Q: What does r²SCAN+rVV10 give for amorphous silicon zirconium oxynitride (Zr/(Si+Zr) = 0.08, N/(N+O) = 0.84) (remark: a learned potential made the glass; this method failed its lab check; its conductivities tend to be low)?
A: The κ_AF at 600 K is 1.57 W/mK.

Q: What does r²SCAN+rVV10 give for a-Sn0.47Zn0.39In0.08Ge0.06O1.57 (remark: a learned potential made the glass)?
A: The mass density is 6.19 g/cm³.

Task: estimate the hybrid DFT (HSE06) result for a Ta-for-Nb substitution in a-Nb–O (28.6 at.% Nb and 71.4 at.% O) (remark: this method failed its lab check; a learned potential made the glass).
Answer: σ of ε(+1/0) − E_VBM over sites 0.23 eV

Task: estimate the r²SCAN+rVV10 result for a-Ge–Se–S (30 at.% Ge, 30 at.% Se and 40 at.% S) (remark: a learned potential made the glass).
Answer: average Z*(Ge) 2.46 e, average Z*(S) -1.26 e and average Z*(Se) -0.80 e

Task: estimate the r²SCAN+rVV10 result for amorphous Al43B31Si18Ba8 oxynitride with 34% N (remark: a learned potential made the glass).
Answer: specific heat capacity in the harmonic approximation at 500 K 0.886 J g⁻¹ K⁻¹ and specific heat capacity in the harmonic approximation at 600 K 0.945 J g⁻¹ K⁻¹

Task: estimate the DFT (r2SCAN) result for an As-for-O substitution in a-La–Al–O (20 at.% La, 20 at.% Al and 60 at.% O) (arithmetic mean over sites) (remark: the same calculation in HSE06 failed its lab check; a learned potential made the glass).
Answer: donor level (0/+1) above E_v 2.39 eV, acceptor level (−1/0) above E_v 2.14 eV and transition level (−1/+1) above E_v 2.27 eV

Q: What does r²SCAN+rVV10 give for amorphous Al65Si35 oxynitride with 25% N (remark: a learned potential made the glass)?
A: The average Z*(Al) is 2.78 e, the average Z*(N) is -2.16 e, the average Z*(O) is -1.87 e and the average Z*(Si) is 3.13 e.

Q: What does r²SCAN+rVV10 give for amorphous Ge38As7Se55 (remark: a learned potential made the glass)?
A: The specific heat capacity in the harmonic approximation at 500 K is 0.320 J g⁻¹ K⁻¹ and the specific heat capacity in the harmonic approximation at 600 K is 0.322 J g⁻¹ K⁻¹.